First-principles data

crystal, case, method, remark, decadic logarithm of the rate of passage over the barrier (s⁻¹ per empty site) starting from gas at 1 Torr and 100 °C, decadic logarithm of the rate of passage over the barrier (s⁻¹ per empty site) starting from gas at 1 Torr and 200 °C, decadic logarithm of the rate of passage over the barrier (s⁻¹ per empty site) starting from gas at 1 Torr and 300 °C, decadic logarithm of the rate of passage over the barrier (s⁻¹ per empty site) starting from gas at 1 Torr and 400 °C
"hydroxylated α-cristobalite SiO2(101) (single silanols, 4.9 OH/nm²)", "reaction B-O-H* + SiCl4 → B-O-SiCl3* + HCl (next cycle's ligand exchange; following O-H* + BCl3 → O-BCl2* + HCl and then O-BCl2* + H2O → O-BCl(OH)* + HCl and then O-BCl(OH)* + H2O → O-B(OH)2* + HCl; the grafted B is bonded to one O of the surface), periodic cell with a 1.63 nm² cross section", transition-state theory on RPBE//r2SCAN+rVV10, r2SCAN+rVV10 missed its lab check on barriers, -18.2, -14.1, -11.5, -9.6